{"formula": "surface reaction NH(ads) → H(ads) + N(ads) on Al-terminated Al3Ta(110)", "xc": "r²SCAN+rVV10//rev-vdW-DF2", "remark": "the same calculation in rev-vdW-DF2 missed its lab check", "activation energy (Ea) relative to the adsorbed reactant state [eV]": 1.82}
{"formula": "the reaction CHNH2* → CHNH* + H* on Ni/Si-terminated NiSi(111)", "xc": "r²SCAN+rVV10//rev-vdW-DF2", "remark": "the same calculation in rev-vdW-DF2 missed its lab check", "activation energy (Ea) relative to the adsorbed reactant state [eV]": 1.07}